Computed values

Task: estimate the DFT-r2SCAN result for a Ga dangling bond (backed by three As) with added OH near the interface of HfO2 on GaAs(110) (GaAs side of interface 2, the lower (110) face of GaAs against HfO2, 0.9 Å in) (remark: one site in one model; the passivant also bonds to other atoms; this method missed its lab check).
Answer: O-H bond length (charge state 0) 0.968 Å, harmonic O-H stretch wavenumber (charge state 0) 3692 cm-1, anharmonic O-H stretch wavenumber (charge state 0) 3490 cm-1, harmonic O-D stretch wavenumber (charge state 0) 2688 cm-1 and anharmonic O-D stretch wavenumber (charge state 0) 2581 cm-1